Simulation summary

H loss from adsorbed CH3CH2OH to give CH3CHOH* and H* on Ru(0001) after preadsorption of 1.9 C5H5 per nm² (lateral cell area: 1.59 nm²) was studied in harmonic transition-state theory on optB88-vdW//rev-vdW-DF2 (remark: the same calculation in rev-vdW-DF2 missed its lab check on clean surfaces' barriers; any barrier to entering the layer is left out), where its log10 of the reactive uptake coefficient at 300 °C, excluding site blocking by the layer equals -4.1.